According to MEAM (force field), B1 niobium(IV) carbide (uniaxial strain ∥ [111]: +0.75%) has a lowest optical-branch frequency at the BZ center (negative for an imaginary mode) of 522.7 cm⁻¹. According to HISS, tetragonal HgAgCuSiTe4 (I-4) has a theoretical energy band gap of 1.0 eV. At the DFT-PBEsol level, tetragonal ordered Cd0.75Zn0.25Se (P-4m2) shows an atomic volume of 27 A^3/atom. At the PET-MAD-S 1.6+D3(BJ) (machine-learned potential) level, monoclinic ordered Zn0.25Cd0.75S0.5Te0.5 (Cm) shows a lowest optical-branch frequency at the BZ center (negative for an imaginary mode) of 30.81 cm⁻¹. According to DFT-PBEsol, L12 Rh3Sc (remark: without LO-TO splitting) has a highest-frequency Γ mode without LO–TO splitting of 248 cm⁻¹. At the WC level, TaPd (P4/mmm) (remark: without LO-TO splitting) shows a highest-frequency Γ mode without LO–TO splitting of 182 cm⁻¹. At the HSE06+BSE level, trigonal lithium hexafluorogermanate (P-31m) shows an Eb (lowest direct exciton) of 2.840 eV, an optical gap (lowest bright exciton) of 6.578 eV and a n(589 nm) with excitonic effects of 1.514. According to MACE-MPA-0 (machine-learned potential), tetragonal Mn3HfP2 (I4mm) has a B0 of 146 GPa. According to r2SCAN+D3(BJ), trigonal SnSSe (P3m1) (remark: without LO-TO splitting) has a highest-frequency Γ mode without LO–TO splitting of 341 cm⁻¹. At the DFT (LDA) level, orthorhombic ordered In0.75Al0.25As0.75Sb0.25 (Pmm2) shows an atomic volume of 28 A^3/atom. According to hybrid DFT (HSE06), cubic YRa2SbO6 (Fm-3m) has a conduction-band effective mass of 0.36 m₀. According to TM, rhombohedral Al2Ga5PAs6 (R3m) has a conduction-band effective mass of 0.09 m₀. According to DFT-PBEsol, tetragonal CdBeGeTe4 (I-4) has a hole effective mass (harmonic mean over directions) of 0.193 m₀. At the hybrid DFT (HSE06) level, tetragonal BeBa3N2O (P4/mmm) shows a theoretical energy band gap of 1.4 eV. At the DFT (r2SCAN) level, rhombohedral Al5N2PAs2 (R3m) (pressurized to 8 GPa) shows a unit cell dimension a of 3.518 Å, a c-axis length of 44.28 Å, a mass density of 3.607 g/cm3, an average nearest-neighbor distance of 2.088 Å, a shortest Al–neighbor distance in the first coordination shell of 1.856 Å and a longest Al bond length in the first coordination shell of 2.357 Å. According to DFT-PBEsol, rhombohedral Ag4CaP2 (R-3m) has a second-order elastic constant C33 of 100.8 GPa, a second-order elastic constant C44 of 25.79 GPa, a Hill-averaged Poisson ratio of 0.363, a polycrystalline P-wave velocity of 4.032 km s⁻¹, a transverse wave speed cT in a polycrystalline solid of 1.870 km s⁻¹ and a θD^el of 239.1 K.